First-principles data

| Compound | Space group | Theory | Result |
|---|---|---|---|
| ordered Ga$_{0.75}$Al$_{0.25}$As | Pmm2 | DFT-PBE | volume 23.9 A^3/atom |
| W$_3$TaSi$_5$ | Cm | DFT-PBEsol | N(E) within ~0.2 eV of E$_F$ 0.378 states/eV per atom |